Simulation summary

r2SCAN+rVV10 run on rutile TiO₂ with 1 Ti replaced by Sn in a supercell of 8 formula units, fully strained epitaxial (101) film on SnO₂, P1 phase, ideal rutile axes (remark: this method missed its lab check; for one orientation of the dopants; the cell is polar, so this may be a frozen ferroelectric's response; r2SCAN+rVV10 missed a lab check of how strain shifts anatase's soft mode; undoped rutile TiO2 comes out much too soft) finished: soft-mode frequency along a = 62 cm-1, soft-mode frequency along b = 62 cm-1, soft-mode frequency along c = 99 cm-1, soft-mode share of the ionic permittivity along a = 0.39, soft-mode share of the ionic permittivity along b = 0.32, soft-mode share of the ionic permittivity along c = 0.46
GGA-PBEsol run on (Be, W) co-doped anatase TiO₂ (1 Be_Ti + 1 W_Ti in 8 f.u.), lowest-energy config. found, stress σ = 0, s.g. P1, ideal anatase axes a ≤ b (remark: the same calculation in r2SCAN+rVV10 missed its lab check; the cell is polar, so this may be a frozen ferroelectric's response) finished: soft-mode frequency along a = 214 cm-1, soft-mode frequency along b = 221 cm-1, soft-mode frequency along c = 333 cm-1, soft-mode share of the ionic permittivity along a = 0.14, soft-mode share of the ionic permittivity along b = 0.14, soft-mode share of the ionic permittivity along c = 0.27
r2SCAN+rVV10 run on rutile (110) TiO₂/SnO₂ SL, alternating blocks of 2 and 1 cation planes, no applied stress, P2/m, directions indexed on the ideal rutile cell, taking a ≤ b (remark: this method missed its lab check; the rutile cell can't hold a distortion that may lower it; undoped rutile TiO2 comes out much too soft) finished: soft-mode frequency along a = 215 cm-1, soft-mode frequency along b = 215 cm-1, soft-mode frequency along c = 43 cm-1, soft-mode share of the ionic permittivity along a = 0.37, soft-mode share of the ionic permittivity along b = 0.37, soft-mode share of the ionic permittivity along c = 0.80
GGA-PBEsol run on (Mg, W) co-doped anatase TiO₂ (1 Mg_Ti + 1 W_Ti in 8 f.u.), minimum-energy configuration among those examined, no residual stress, sp. gr. P-42m, anatase parent-cell axes (a ≤ b) (remark: the same calculation in r2SCAN+rVV10 missed its lab check) finished: soft-mode frequency along a = 112 cm-1, soft-mode frequency along b = 112 cm-1, soft-mode frequency along c = 338 cm-1, soft-mode share of the ionic permittivity along a = 0.11, soft-mode share of the ionic permittivity along b = 0.11, soft-mode share of the ionic permittivity along c = 0.84
r2SCAN+rVV10 run on rutile (001) TiO₂/HfO₂ SL, alternating blocks of 5 and 1 cation planes, no applied stress, C2/m, directions indexed on the ideal rutile cell, taking a ≤ b (remark: this method missed its lab check; the rutile cell can't hold a distortion that may lower it; undoped rutile TiO2 comes out much too soft) finished: soft-mode frequency along a = 30 cm-1, soft-mode frequency along b = 30 cm-1, soft-mode frequency along c = 50 cm-1, soft-mode share of the ionic permittivity along a = 0.70, soft-mode share of the ionic permittivity along b = 0.70, soft-mode share of the ionic permittivity along c = 0.78
r2SCAN+rVV10 run on perovskite SrTiO3 with 1 Zn for Sr in 4 formula units, stress-free, space group Pm, pseudocubic axes a ≤ b ≤ c (remark: this method missed its lab check; the cell is polar, so this may be a frozen ferroelectric's response; omits the quantum motion that keeps real SrTiO3 non-polar) finished: soft-mode frequency along a = 111 cm-1, soft-mode frequency along b = 109 cm-1, soft-mode frequency along c = 183 cm-1, soft-mode share of the ionic permittivity along a = 0.13, soft-mode share of the ionic permittivity along b = 0.41, soft-mode share of the ionic permittivity along c = 0.20
r2SCAN+rVV10 run on perovskite polymorph of SrTiO₃, (111) film clamped to the lattice of CaRuO3, space group P-1, pseudocubic axes a ≤ b ≤ c (remark: this method missed its lab check; r2SCAN+rVV10 missed a lab check of how strain shifts anatase's soft mode; omits the quantum motion that keeps real SrTiO3 non-polar) finished: soft-mode frequency along a = 79 cm-1, soft-mode frequency along b = 79 cm-1, soft-mode frequency along c = 79 cm-1, soft-mode share of the ionic permittivity along a = 0.64, soft-mode share of the ionic permittivity along b = 0.53, soft-mode share of the ionic permittivity along c = 0.38
DFT-LDA run on perovskite CaTiO₃ with 1 Mg substituting for Ti and 1 O vacancy per 8 formula units, minimum-energy configuration among those sampled, fully optimized, P1 symmetry, a ≤ b ≤ c in pseudocubic notation (remark: the same calculation in r2SCAN+rVV10 missed its lab check; the cell is polar, so this may be a frozen ferroelectric's response) finished: soft-mode frequency along a = 112 cm-1, soft-mode frequency along b = 91 cm-1, soft-mode frequency along c = 55 cm-1, soft-mode share of the ionic permittivity along a = 0.18, soft-mode share of the ionic permittivity along b = 0.14, soft-mode share of the ionic permittivity along c = 0.29
r2SCAN+rVV10 run on Ruddlesden-Popper Sr2TiO4, (001) film at -2% biaxial strain, space group I4/mmm, the ideal Ruddlesden-Popper cell's axes a ≤ b (remark: this method missed its lab check; r2SCAN+rVV10 missed a lab check of how strain shifts anatase's soft mode) finished: soft-mode frequency along a = 179 cm-1, soft-mode frequency along b = 179 cm-1, soft-mode frequency along c = 219 cm-1, soft-mode share of the ionic permittivity along a = 0.36, soft-mode share of the ionic permittivity along b = 0.36, soft-mode share of the ionic permittivity along c = 0.33
DFT-LDA run on anatase TiO2 with 1 Ge for Ti in 16 formula units, stress-free, space group P-4m2, the ideal anatase cell's axes a ≤ b (remark: the same calculation in r2SCAN+rVV10 missed its lab check) finished: soft-mode frequency along a = 252 cm-1, soft-mode frequency along b = 252 cm-1, soft-mode frequency along c = 343 cm-1, soft-mode share of the ionic permittivity along a = 0.56, soft-mode share of the ionic permittivity along b = 0.56, soft-mode share of the ionic permittivity along c = 0.18
r2SCAN+rVV10 run on rutile cell of 16 TiO₂ formula units with 2 Ti replaced with Al and 1 O atom removed, lowest arrangement found, stress-free, space group Fmm2, the ideal rutile cell's axes a ≤ b (remark: this method missed its lab check; functionals disagree on whether it's polar; the cell is polar, so this may be a frozen ferroelectric's response; undoped rutile TiO2 comes out much too soft) finished: soft-mode frequency along a = 79 cm-1, soft-mode frequency along b = 79 cm-1, soft-mode frequency along c = 34 cm-1, soft-mode share of the ionic permittivity along a = 0.48, soft-mode share of the ionic permittivity along b = 0.48, soft-mode share of the ionic permittivity along c = 0.84
r2SCAN+rVV10 run on perovskite LaAlO3, (110) film at 0% biaxial strain, space group R-3c, pseudocubic axes a ≤ b (remark: this method missed its lab check; its symmetry isn't settled; r2SCAN+rVV10 missed a lab check of how strain shifts anatase's soft mode) finished: soft-mode frequency along a = 170 cm-1, soft-mode frequency along b = 170 cm-1, soft-mode frequency along c = 170 cm-1, soft-mode share of the ionic permittivity along a = 0.30, soft-mode share of the ionic permittivity along b = 0.30, soft-mode share of the ionic permittivity along c = 0.28